PET-OMat-S (machine-learned potential) predicts that Ru4GeP (space group P4mm) has a lowest zone-center optical phonon frequency (negative if imaginary) of 107.6 1/cm.
GFN1-xTB (tight binding) predicts that a sheet of ZrSe2 has a lowest zone-center optical phonon frequency (negative if imaginary) of 113.4 1/cm.
PET-OMat-S (machine-learned potential) predicts that Ga8CrW (space group C2/m) has a lowest zone-center optical phonon frequency (negative if imaginary) of 54.79 1/cm.
PET-OMAD-S (machine-learned potential) gives ZnPd2Ti (space group Fm-3m) a lowest zone-center optical phonon frequency (negative if imaginary) of 110.8 1/cm.
SevenNet-l3i5 (machine-learned potential) predicts that Fe8Co7Pt (space group P4/mmm) has a lowest zone-center optical phonon frequency (negative if imaginary) of 46.33 1/cm.
PW91 gives Ca2NH (space group P-3m1) (+4.5% shear strain between [11-20] and [1-100]) a lowest zone-center optical phonon frequency (negative if imaginary) of 176.2 1/cm.
r2SCAN+D3(BJ)-ATM predicts that SnCs2F6 (space group Fm-3m) has a lowest zone-center optical phonon frequency (negative if imaginary) of 62.28 1/cm, an ε∞ (isotropic average) of 2.060, a directionally averaged long-wavelength refractive index of 1.435 and a signed birefringence (nε − nω) of 0.000.
PBEsol predicts that ordered Sn0.5Si0.5O2 (space group Cmmm) (+1.5% biaxial strain in the (010) plane) has a lowest zone-center optical phonon frequency (negative if imaginary) of 158.4 1/cm, an ε∞ (isotropic average) of 4.227 and a directionally averaged long-wavelength refractive index of 2.056.